Within PBEsol on r²SCAN+rVV10 geometries, a free-standing (110)-oriented film of polar orthorhombic HfO2 (Pmn21, 5 cation layers thick) (Miller indices based on a 3.4 × 5.1 × 3.8 Å unit cell, relaxed in-plane lattice constants, areas taken before relaxation, unpassivated) (remark: not checked against measurements; the film left that phase as it relaxed, and what it became depends on the search) is found to have a surface excess energy per unit area relative to the parent crystal, averaged over both sides of 1.099 J m-2, a total energy relative to the bulk m-phase (P21/c) of 435.1 meV per cation and a magnitude of the vacuum-level step across the film of 0.00 eV.